DFT results

crystal & system & method & remark & result \\
\hline
clean (100) surface of TiN & reaction [C4H9S]* + MoOCl4 → Cl* + [C4H9S]MoOCl3 at a full inhibitor layer of butanethiol (bound by BuSH → C4H9S* + ½ H2; 5.6 per nm²), 1.78 nm² slab cell, gas phase at 10 Pa & transition-state theory on optB88-vdW//r2SCAN+rVV10 & not checked against measurements; from a constrained structure, not a true saddle; in the adsorbed product the ligand only bridges to the surface; other bonds change too; the products lie above the transition state; the reference layer relaxed to a lower form; the top may be a constrained point on the way into the layer; with estimated vibrations & log10 of the backward rate constant (s⁻¹) at 400 °C 5.9 \\
Mo (110), bare & reaction MoCl5 → MoCl4* + Cl* at a full inhibitor layer of butanoic acid (bound by nPrCOOH → C4H7O* + O* + ½ H2; 3.9 per nm²), less one molecule per cell,, 1.54 nm² slab cell, gas phase at 10 Pa & transition-state theory on optB88-vdW//r2SCAN+rVV10 & not checked against measurements; other bonds change too; with estimated vibrations & log10 of the backward rate constant (s⁻¹) at 400 °C 7.6; log10 of the reactive sticking coefficient at 400 °C 0.0 \\
amorphous HfO2 film surface with an areal OH density of 6.7/nm² & reaction O-H* + Hf(OtBu)4 → O-Hf(OtBu)3* + tBuOH (Hf(OtBu)4 = tetrakis(tert-butoxo)hafnium) at a full inhibitor layer of bis(dimethylamino)dimethylsilane (bound by SiMe2(NMe2)2 + H* → SiC4H12N* + C2H7N; 1.7 per nm²), 1.19 nm² slab cell, gas phase at 10 Pa & transition-state theory on r2SCAN+rVV10 & not checked against measurements; a higher saddle may lie on the way; a surface atom is drawn up, over an unknown barrier; an unconfirmed saddle; one patch of a glass that a learned potential made; with estimated vibrations & log10 of the backward rate constant (s⁻¹) at 250 °C 12.0; log10 of the reactive sticking coefficient at 250 °C -14.8 \\
amorphous Si3N4 with 4.3 NH2 and 4.3 NH per nm² & reaction N-H* + MoO2Cl2 → N-MoO2Cl* + HCl at a full inhibitor layer of benzenethiol (bound by PhSH + NH2* → C6H5S* + NH3; 3.4 per nm²), less one molecule per cell,, 1.16 nm² cell, gas at 10 Pa & transition-state theory on ωB97M-V//r2SCAN+rVV10 & not checked against measurements; its edge-sharing tetrahedra may be unusually reactive; one patch of a glass that a learned potential made; other bonds change too; the slab has a lower form; with estimated vibrations & log10 of the backward rate constant (s⁻¹) at 400 °C 5.1; kB T² d ln k_des/dT for the gaseous product at 400 °C 0.66 eV; base-10 logarithm of the product desorption rate constant in s⁻¹ at 400 °C 10.1 \\
Ru (0001), bare & reaction Ru(chd)(CO)3 → C9H7O3Ru* + H* (by C-H scission; Ru(chd)(CO)3 = tricarbonyl(1,3-cyclohexadiene)ruthenium) at a full inhibitor layer of acetic acid (bound by AcOH → C2H3O2* + ½ H2; 7.6 per nm²), less one molecule per cell,, 1.57 nm² slab cell, gas phase at 10 Pa & transition-state theory on optB88-vdW//r2SCAN+rVV10 & not checked against measurements; a product has no bond to the surface, and might desorb; with estimated vibrations & log10 of the backward rate constant (s⁻¹) at 250 °C 3.2 \\
Cu (111), bare & reaction HfCpCl3 → HfCl3* + C5H5* (HfCpCl3 = trichloro(cyclopentadienyl)hafnium) at a full inhibitor layer of acetylacetone (enol) (bound by Hacac → C5H7O2* + ½ H2; 2.7 per nm²), 1.48 nm² slab cell, gas phase at 10 Pa & transition-state theory on r2SCAN+rVV10 & not checked against measurements; from a constrained structure, not a true saddle; includes a rearrangement of the surface; the inhibitors move aside, over an unknown barrier; with estimated vibrations & log10 of the backward rate constant (s⁻¹) at 250 °C -1.3 \\
W (110), bare & reaction HfCp(NMe2)3 → C11H22HfN3* + H* (by C-H scission; HfCp(NMe2)3 = (cyclopentadienyl)tris(dimethylamido)hafnium) at a full inhibitor layer of methanethiol (bound by MeSH → CH3S* + ½ H2; 8.1 per nm²), 1.48 nm² slab cell, gas phase at 10 Pa & transition-state theory on r2SCAN+rVV10 & not checked against measurements; a product has no bond to the surface, and might desorb; with estimated vibrations & log10 of the backward rate constant (s⁻¹) at 250 °C -2.4 \\
amorphous SiO2 with 4.1 OH per nm² & reaction O-H* + Si(NCO)4 → O-Si(NCO)3* + HNCO, 1.45 nm² cell, gas at 10 Pa & transition-state theory on rev-vdW-DF2//r2SCAN+rVV10 & this method missed its lab check on sticking probabilities; one patch of a glass that a learned potential made; the slab has a lower form & log10 of the backward rate constant (s⁻¹) at 250 °C 1.1; log10 of the reactive sticking coefficient at 250 °C -10.4 \\